{"compound": "clean AlAs(001)-c(4×4)β", "system": "reaction Si2H6(g) → SiH3* + SiH3* (dissociative adsorption) at the two atoms of one dimer (bare As and bare As), the dimer is the middle one of its block, 1.28 nm² cell", "method": "rev-vdW-DF2//r2SCAN+rVV10", "remark": "not checked against measurements; other bonds change too", "reaction energy (from the separated reactants to the product) [eV]": 0.56}